Calculations on tetragonal SnO$_2$ (P42/mnm) doped with 8.6×10²⁰ cm⁻³ H (1.56% of the O sites) (periodic array of neutral dopants, at the undoped r2SCAN lattice, no spin-orbit coupling) with LAK on r2SCAN geometries (remark: not checked against measurements) yield an E$_F$ relative to the CB edge (undoped host, rigid bands, equal number of added electrons) of 1.074 eV and a rigid-band DOS at E$_F$ of the host at the same n-type carrier concentration of 1.5e+21 per eV per cm³.